DFT results

r2SCAN+rVV10 run on otherwise hydrogen-terminated Ge(001) 2x1 surface whose outermost substrate layer is Si, reaction Cl* + H* → HCl(g) (recombinative desorption) at the two atoms of one dimer (Si-Cl and Si-H), 2.56 nm² supercell (remark: this method missed its lab check on barriers; no saddle was found) finished: barrier height = 3.01 eV
rev-vdW-DF2//r2SCAN+rVV10 run on OH-passivated Si(111) with one OH per outermost Si atom, etch step (*Si)3Si(OH) + HBr(g) → (*Si)3SiBr + H2O(g) (HBr replacing OH), cell area 1.15 nm² (remark: r2SCAN+rVV10 missed its lab check on barriers; a higher saddle may lie on the way; the saddle covers only a later part of the step) finished: E(TS) − E(adsorbed reactants) = 0.48 eV
HSE06-D3(BJ)//r2SCAN+rVV10 run on α-AlF3(01-12) at its fivefold site, ligand transfer F* + Al(C2H5)3 → C2H5* + AlF(C2H5)2, which hands C2H5 to a top Al atom (originally bonded to 5 F), 1.92 nm² cell (remark: r2SCAN+rVV10 missed its lab check on barriers; a higher saddle may lie on the way; a lower path may exist) finished: forward activation barrier starting from the adsorbed reactant = 0.94 eV, E_TS − E_separated reactants = -1.20 eV, reverse barrier height referenced to an intermediate = 0.15 eV
rev-vdW-DF2//r2SCAN+rVV10 run on hydroxylated α-Al2O3(0001) (5.1 terminal OH nm⁻², 5.1 bridging OH nm⁻²), reaction O-H* + ZnEt2 → O-ZnEt* + C2H6 (first ligand exchange), cell area 1.37 nm² (remark: r2SCAN+rVV10 missed its lab check on barriers) finished: E(TS) − E(adsorbed reactants) = 0.65 eV, barrier height measured from the separated reactants = 0.12 eV, transition-state energy relative to the adsorbed products = 2.03 eV, overall energy barrier including desorption (largest rise from any state to a subsequent one) = 0.65 eV
RPBE//r2SCAN+rVV10 run on amorphous SiO2 with a surface OH density of 4.1 nm⁻², etch step (*O)3SiF + HF(g) + MeOH(g) → (*O)2SiF2 + *OH + CH3OH(g) (HF breaking the Si-O back bond, with MeOH as the proton's relay), attack on the 1.63 Å bond of the Si with pre-reaction bonds to F (1.58 Å) and O (1.60, 1.61, 1.63 Å), in a cell of 1.45 nm² (remark: r2SCAN+rVV10 missed its lab check on barriers; one patch of a glass that a learned potential made; one site of one small amorphous model; the reference surface relaxed to a lower form; the surface is metastable, as it has a lower form) finished: E(TS) − E(adsorbed reactants) = 0.90 eV, energy of the transition state with respect to the infinitely separated reactants = 0.52 eV, transition-state energy relative to the adsorbed products = 1.95 eV, overall energy barrier (largest increase from any state to a subsequent one, including desorption) = 0.90 eV
r2SCAN on r2SCAN+rVV10 geometries run on amorphous LaAlO3, reaction Al-O + H2 → Al-H + H-O of one molecule with one Al-O bond, at one 1.76 Å bond picked for a low transition state, with the attacked Al bonded to 4 O, and the leaving O to 1 Al and 3 La at angles of 84°, 123° and 131° to the bond (remark: barely checked against measurements; a learned potential made the glass; other bonds change too; probably about 0.2 eV too low, to judge by coupled cluster on molecules; the search is unsure in glasses with a metal; includes the molecule's move from another atom, where it may react more easily; the attacked bond doesn't fully break; a higher saddle may lie on the way) finished: barrier to reaction from the molecule's energetically most favourable state beside the bond = 0.86 eV
r2SCAN+rVV10 run on free sheet of graphene, etch step O2(g) → 2 O (each on 2 C) (O2 breaking its O-O bond), 1.30 nm² supercell (remark: not checked against measurements; a lower path may exist) finished: forward activation barrier starting from the adsorbed reactant = 3.62 eV, E_TS − E_separated reactants = 3.49 eV, reverse reaction barrier = 1.63 eV, effective barrier, defined as the largest rise from any state to a later state = 3.62 eV
HSE06-D3(BJ)//r2SCAN+rVV10 run on ScF3(100) surface at its five-coordinated site, ligand transfer F* + Si(CH3)3(NMe2) → NMe2* + SiF(CH3)3, which hands NMe2 to a top Sc atom (originally bonded to 5 F), 1.62 nm² supercell (remark: r2SCAN+rVV10 missed its lab check on barriers) finished: forward activation barrier starting from the adsorbed reactant = 1.95 eV, E_TS − E_separated reactants = 0.29 eV, E_TS − E_products(ads) = 0.74 eV
rev-vdW-DF2//r2SCAN+rVV10 run on MgCl2(10-14), ligand transfer Cl* + SiI(CH3)3 → I* + SiCl(CH3)3, which hands I to a top Mg atom (originally bonded to 5 Cl), 1.56 nm² cell (remark: r2SCAN+rVV10 missed its lab check on barriers) finished: forward activation barrier starting from the adsorbed reactant = 1.13 eV, E_TS − E_separated reactants = 0.56 eV, E_TS − E_products(ads) = 0.52 eV
PBE0-D3(BJ) on r2SCAN+rVV10 geometries run on Si36O75H6 model of amorphous SiO2 with a 1:6 OH-to-Si ratio, reaction Si-O + HBr → Si-Br + H-O of one molecule with one Si-O bond, for the bond with the lowest-energy transition state found (remark: barely checked against measurements; the glass is a bond-switching model; probably about 0.2 eV too low, to judge by coupled cluster on molecules; a higher saddle may lie on the way) finished: barrier to reaction from the molecule's energetically most favourable state beside the bond = 1.11 eV
RPBE//r2SCAN+rVV10 run on fluorinated β-Ga2O3 (010) surface with an F coverage of 11.6 nm⁻², ligand transfer F* + TiCl4 → Cl* + TiFCl3, which hands Cl to a top Ga atom (originally bonded to 3 F and 2 O; already with 2 Cl in place of as many F), 1.37 nm² supercell (remark: r2SCAN+rVV10 missed its lab check on barriers; no saddle was found; the ligand ends on another atom; the surface is metastable, as it has a lower form) finished: forward activation barrier starting from the adsorbed reactant = -0.60 eV
HSE06-D3(BJ)//r2SCAN+rVV10 with a ωB97M-V cluster correction run on (2×1)-reconstructed Ge(100) surface with each dimer atom capped by a single H, etch step (*Ge)2(*GeH)Ge(OCH3) + HCl(g) → (*Ge)2GeCl(OCH3) + *GeH2 (HCl breaking the Ge-Ge dimer bond), cell area 1.28 nm² (remark: r2SCAN+rVV10 missed its lab check on barriers; a proton is already shared or passed in the adsorbed state) finished: E(TS) − E(adsorbed reactants) = 1.77 eV